DFT results

## GaInO3 [Pnma, no. 62]
LDA results
magnetic moment: 0.00 μB per atom

## AlMgAgTe3 [C222_1, no. 20]
r2SCAN+rVV10 results
magnetic moment: 0.00 μB per atom

## Be4CdTe5 [Pmn2_1, no. 31]
r2SCAN results
magnetic moment: 0.00 μB per atom

## Ti5ZrN5 [Cm, no. 8]
r2SCAN results
magnetic moment: 0.00 μB per atom

## ZnW7 [C2/m, no. 12]
r2SCAN results
magnetic moment: 0.00 μB per atom

## WNb2C3 [P-62m, no. 189]
r2SCAN results
remark: the magnetic order is undecided
magnetic moment: 0.10 μB per atom

## TiF4 [P1]
r2SCAN+U+rVV10 results
magnetic moment: 0.00 μB per atom

## Pd2La2O7 [Fd-3m, no. 227]
r2SCAN results
magnetic moment: 0.00 μB per atom

## HfNb15V15WO80 [Pm]
r2SCAN results
magnetic moment: 0.00 μB per atom

## PtPdRu8 [R3m, no. 160]
r2SCAN results
magnetic moment: 0.00 μB per atom

## Au9MgK2 [P-6m2, no. 187]
r2SCAN results
magnetic moment: 0.00 μB per atom

## ZnBeC2N4 [I-42d, no. 122]
r2SCAN results
magnetic moment: 0.00 μB per atom

## WScB2 [Cmcm, no. 63]
r2SCAN results
magnetic moment: 0.00 μB per atom

## Be2GaVN4 [I-42m]
r2SCAN results
magnetic moment: 0.00 μB per atom

## strontium aluminate [Pnma, no. 62]
r2SCAN results
magnetic moment: 0.00 μB per atom

## Ti47ReGe48 [Pm]
r2SCAN results
magnetic moment: 0.00 μB per atom